First-principles data

[scalar-relativistic ωB97M-V] isolated system of one neutral fluorine atom and one neutral nickel atom, most stable electronic state found, E = 0 for the dissociated atoms (remark: not checked against measurements): interaction energy ΔE_int at 0.9 Å = 50.89 eV, interaction energy ΔE_int at 1 Å = 28.46 eV, interaction energy ΔE_int at 1.1 Å = 14.49 eV, interaction energy ΔE_int at 1.2 Å = 6.011 eV, interaction energy ΔE_int at 1.3 Å = 1.024 eV, interaction energy ΔE_int at 1.4 Å = -1.807 eV